{"compound": "Fe3Co3Pt2", "space_group": "Fmmm", "method": "N12", "atomic volume [Å^3/atom]": 12.1}